Simulation summary

YAg2In4 [P4/mmm] / HSE06 / calculated electronic band gap 0.0 eV
wolframite-type ScTaO4 [P2/c], +2% uniaxial strain along [100], other dimensions held / revPBE0+SOC / calculated electronic band gap 6.5 eV
BeS [P-3m1] / r2SCAN+D3(BJ) / calculated electronic band gap 4.0 eV; vs measured: BeS (F-43m): band gap 5.5 eV
CdZn2Te3 [P3m1], at 1.5 GPa / PBEsol+D3(BJ) / calculated electronic band gap 1.1 eV
InGa3Al2N6 [Cm] / HSE06 / calculated electronic band gap 2.8 eV
Mg2Cd2Hg2TeS5 [C2], -1.5% uniaxial strain along [010] / r2SCAN / calculated electronic band gap 1.2 eV
SrCaLa2Pt8 [C2/m] / HISS / calculated electronic band gap 0.0 eV
ordered YTe0.5S0.5 [R-3m] / PBEsol / calculated electronic band gap 0.0 eV
Hg2SnSiAs4 [I-42m] / AM05 / calculated electronic band gap 0.0 eV
InVSe2 [P-6m2], +1.5% shear strain between [0001] and [1-100] / OFR2 / calculated electronic band gap 0.0 eV
In2GaP3 [I-4m2], at 4 GPa / HSE06 / calculated electronic band gap 2.0 eV
BaW2S6 [C2/m] / LDA / calculated electronic band gap 0.5 eV
MnRuPtAl [F-43m] / PBEsol+DMFT / calculated electronic band gap 0.0 eV
V5Pt [C2/m], on the lattice of Ta5Pt / r2SCAN+SOC / calculated electronic band gap 0.0 eV
MgFeF6 [R-3], +2.4% biaxial strain in the (0001) plane / r2SCAN+rVV10 / calculated electronic band gap 0.0 eV
GaCl [C2/m] / HSE06+D3(BJ) / calculated electronic band gap 1.3 eV